DFT results

| Compound | Symmetry | Theory | Remark | Enthalpy of formation [eV/atom] |
|---|---|---|---|---|
| tetragonal ordered AlP0.5As0.25Sb0.25 | I-4, tetragonal | r²SCAN | - | -0.56 |
| cubic perovskite SnHfO3 | - | rSCAN | - | -2.54 |
| InSiTe2S | C2 | HSE06+D3(BJ) | - | -0.44 |
| orthorhombic Ti3B4 | Immm, orthorhombic | LDA | doubtful: it includes the strain energy of another functional's geometry | -1.01 |
| hexagonal HfAgGa | P-6m2, hexagonal | SCAN+rVV10 | - | -0.33 |
| rhombohedral Ba3GeS4O | R3m, rhombohedral | r2SCAN+D3(BJ) | doubtful: it includes the strain energy of another functional's geometry | -2.04 |
| tetragonal BaGa4Al3 | P4/mmm, tetragonal | PBEsol | - | -0.24 |
| monoclinic MoVSi2 | P2/m, monoclinic | PET-OMAD-S (machine-learned potential) | - | -0.25 |
| ZrCuAg | I4mm | PET-OMAD-S (machine-learned potential) | - | -0.08 |
| monoclinic Lu2ScSn3O6 | C2/m, monoclinic | MACE-MPA-0 (machine-learned potential) | - | -2.62 |
| monoclinic Sn2TeSe4S2 | C2, monoclinic | r²SCAN | doubtful: it includes the strain energy of another functional's geometry | -0.29 |
| CdLa2VO6 | R-3 | r2SCAN+D3(BJ) | - | -2.96 |
| cubic MgYCu4 | F-43m, cubic | HSE06 | - | -0.23 |
| CrFe2ZnN | P4/mmm | PBEsol | - | -0.23 |
| Hf2TaRu | P4/mmm | OFR2 | - | -0.33 |
| orthorhombic La3YSb4 | Cmmm, orthorhombic | MACE-MPA-0 (machine-learned potential) | - | -1.24 |
| hexagonal RbIF2 | P6_3/mmc, hexagonal | PBEsol+D3(BJ) | - | -2.14 |
| tetragonal MoPt2Cu | P4/mmm, tetragonal | RPA@r2SCAN | doubtful: it includes the strain energy of another functional's geometry | -0.30 |
| monoclinic Rb2Li2ThO4 | C2/m, monoclinic | r2SCAN+D4 | - | -2.49 |
| Sn4GeS4Se6 | P3m1 | SCAN | doubtful: it includes the strain energy of another functional's geometry | -0.33 |
| tetragonal CaAgMgSi2 | I-4m2, tetragonal | rev-vdW-DF2 | - | -0.36 |
| hexagonal ruthenium monoboride | P6_3/mmc, hexagonal | LDA | doubtful: it includes the strain energy of another functional's geometry | -0.26 |
| trigonal Ba3Sc2WO9 | P-3m1, trigonal | PBEsol | - | -3.14 |
| InAgSSe | R-3m | MACE-MPA-0 (machine-learned potential) | - | -0.32 |